[BLYP] CsNaCdSe₂ (space group #119): orientationally averaged effective hole mass (harmonic average) = 0.716 mₑ
[WC] BeZn₂S₃ (space group #44): orientationally averaged effective hole mass (harmonic average) = 0.445 mₑ
[TASK] Sr3NF3 (space group Pm-3m): orientationally averaged effective hole mass (harmonic average) = 0.627 mₑ
[r2SCAN+rVV10] Ca₂SnI₆ (space group #12): orientationally averaged effective hole mass (harmonic average) = 0.910 mₑ
[r2SCAN] Ca₃PbO₅ (space group #215): orientationally averaged effective hole mass (harmonic average) = 1.748 mₑ
[PBEsol] rubidium aluminate (space group #122): orientationally averaged effective hole mass (harmonic average) = 1.801 mₑ, GH = 30.28 GPa, VRH-averaged elastic modulus E = 79.79 GPa, second-order elastic constant C11 = 153.2 GPa, second-order elastic constant C12 = 22.77 GPa, second-order elastic constant C13 = 56.38 GPa
[r2SCAN] CaAl₂Te₄ (space group #125): orientationally averaged effective hole mass (harmonic average) = 0.512 mₑ
[r2SCAN] ZnInGaSe4 (space group I-4): orientationally averaged effective hole mass (harmonic average) = 0.333 mₑ, maximum zone-centre phonon frequency ω_max of the modelled cell = 258.2 1/cm, energy of mixing ΔE_mix (reference states: ZnIn₂Se₄ and ZnGa₂Se₄, both in space group I-42m) = -1.572 meV per atom
[PBEsol] Mg₄SnSSe₄ (space group #160): orientationally averaged effective hole mass (harmonic average) = 0.638 mₑ
[PBEsol] CsCdTlF₄ (space group #107): orientationally averaged effective hole mass (harmonic average) = 2.021 mₑ
[GLLB-SC] Cd₂HgZnS₄ (space group #156): orientationally averaged effective hole mass (harmonic average) = 0.372 mₑ
[LDA] Sc2SbAsSe6 (space group Pm): orientationally averaged effective hole mass (harmonic average) = 0.422 mₑ
[LDA] CsTlPb₂Cl₆ (space group #146) (remark: doubtful: it relaxed to a cell whose proportions differ from the given one's by over 8%): orientationally averaged effective hole mass (harmonic average) = 0.713 mₑ, second-order elastic constant C11 = 44.48 GPa, second-order elastic constant C12 = 34.27 GPa, second-order elastic constant C13 = 18.78 GPa, second-order elastic constant C33 = 13.09 GPa
[SCAN] Al₂NP (space group #26): orientationally averaged effective hole mass (harmonic average) = 0.451 mₑ
[WC] Cs₂LiAlH₆ (space group #164): orientationally averaged effective hole mass (harmonic average) = 1.061 mₑ
[r2SCAN+rVV10] HgZnS₂ (space group #33): orientationally averaged effective hole mass (harmonic average) = 0.306 mₑ
[r2SCAN] MgPbF₆ (space group #225) (remark: doubtful): orientationally averaged effective hole mass (harmonic average) = 2.959 mₑ
[r2SCAN+D3(BJ)-ATM] RbClF6 (space group R-3m): orientationally averaged effective hole mass (harmonic average) = 4.560 mₑ
[TASK] RbLiTa₂O₆ (space group #25) (remark: doubtful): orientationally averaged effective hole mass (harmonic average) = 1.712 mₑ
[PBEsol] AgCu₃O₂ (space group #3): orientationally averaged effective hole mass (harmonic average) = 0.332 mₑ
[GLLB-SC] Mg₃HgSe₄ (space group #215): orientationally averaged effective hole mass (harmonic average) = 0.466 mₑ
[TASK] CsYTeSe (space group R3m) (remark: doubtful): orientationally averaged effective hole mass (harmonic average) = 0.589 mₑ
[r2SCAN+D3(BJ)-ATM] CsLuTeSe (space group #160): orientationally averaged effective hole mass (harmonic average) = 0.429 mₑ
[LMBJ] Ca₂MgS₃ (space group #164): orientationally averaged effective hole mass (harmonic average) = 0.675 mₑ
[PBEsol] trirutile zinc tantalate: orientationally averaged effective hole mass (harmonic average) = 1.891 mₑ, GH = 84.76 GPa, VRH-averaged elastic modulus E = 222.8 GPa, second-order elastic constant C11 = 251.5 GPa, second-order elastic constant C12 = 166.2 GPa
[LDA] Al2B6N5P3 (space group P3m1) (remark: doubtful: the gap is so narrow that the bands may be inverted): orientationally averaged effective hole mass (harmonic average) = 0.385 mₑ
[PBEsol+SOC] MgTiTeO6 (space group P312) (remark: doubtful): orientationally averaged effective hole mass (harmonic average) = 2.404 mₑ
[r2SCAN] Cd₄PbS₄Se (space group #160): orientationally averaged effective hole mass (harmonic average) = 0.462 mₑ
[r2SCAN] Ca₂TeCl₂ (space group #164) (remark: doubtful): orientationally averaged effective hole mass (harmonic average) = 0.650 mₑ
[HSE06] Ra₂SrCaBr₈ (space group #12) (remark: doubtful): orientationally averaged effective hole mass (harmonic average) = 1.084 mₑ
[HLE17] MgZn₂Se₃ (space group #31): orientationally averaged effective hole mass (harmonic average) = 0.469 mₑ
[BEEF-vdW] Tl2Pb2S3 (space group C2/m): orientationally averaged effective hole mass (harmonic average) = 0.280 mₑ